Computed values

When GaPtMg [I4mm, No. 107] is calculated with r2SCAN meta-GGA, the electronic DOS in a window of about ±0.2 eV centered on the Fermi energy is 0.262 states/eV per atom, the Fermi velocity averaged over the Fermi surface is 8.773 10⁵ m/s, the Hill-averaged shear modulus G_H is 40.57 GPa, the polycrystalline Young's modulus (Hill) is 109.0 GPa, the elastic constant C11 is 145.0 GPa and the elastic constant C12 is 128.7 GPa.
We ran vdW-DF-C09 on AlLaPbS4 [P21/m, No. 11] (remark: doubtful: it includes the strain energy of another functional's geometry) and found that its formation energy from the elements is -1.49 eV atom⁻¹.